diamond cubic Si (space group Fd-3m), Pt on Si's site next to interstitial Li, in its lowest form at each charge / DD-r2SCAN (remark: the spin is unsure) / lowest eigenvalue of the elastic dipole tensor in charge state 0 (positive for lattice expansion): -3.9 eV / intermediate eigenvalue of the elastic dipole tensor in charge state 0 (positive for lattice expansion): 2.2 eV / largest principal value of the elastic dipole tensor in charge state 0 (positive for lattice expansion): 9.9 eV